First-principles data

calcite-type AlBO3 by HSEsol => calculated smallest direct gap 7.905 eV